DFT results

[r²SCAN] ordered Al0.5Ga1.5S3 (P1) (remark: doubtful): harmonic average of the effective mass of holes over crystal directions = 1.022 m_0
[GLLB-SC] ZrSn2S5Se (P3m1): harmonic average of the effective mass of holes over crystal directions = 0.613 m_0
[rMGGAC] LiNaH4O2BrI (Pm) (remark: doubtful): harmonic average of the effective mass of holes over crystal directions = 1.051 m_0
[GGA-PBEsol] AlGa2Y2As5 (R3m): harmonic average of the effective mass of holes over crystal directions = 0.260 m_0
[r²SCAN] GeSi6C7 (R3m): harmonic average of the effective mass of holes over crystal directions = 0.593 m_0
[PBEsol+D3] MgBaS2 (Pnma): harmonic average of the effective mass of holes over crystal directions = 0.719 m_0
[GGA-PBEsol] Sn2ZnMgO6 (R3): harmonic average of the effective mass of holes over crystal directions = 2.003 m_0, Voigt–Reuss–Hill shear modulus = 63.49 GPa, polycrystalline Young's modulus (Hill) = 167.7 GPa, C11 = 289.1 GPa, C12 = 135.7 GPa
[optB88-vdW] Al5In2P3As4 (R3m): harmonic average of the effective mass of holes over crystal directions = 0.293 m_0